Computed values

formula  space group  functional  computed bandgap energy [eV]
IrSr3C3P2N  Pm  HSE06  0.55